Calculated properties

At the GGA-PBEsol level, a (100) slab of Cu2NiAsS4 [I-42m] (13.0 Å film) shows a work function of 5.1 eV.
According to r²SCAN+SOC, a (010) slab of HfNb11 [Cmmm] (7.0 Å film) has a work function of 4.7 eV.